Calculated properties

## Sc5InN6 (Cmmm, No. 65), (010) surface, d_slab = 6.8 Å
PBE results
surface energy: 1.2 J/m2

## AgCuNiSn (Pmn21), (100) surface, 6.7 Å film
r2SCAN results
work function: 4.7 eV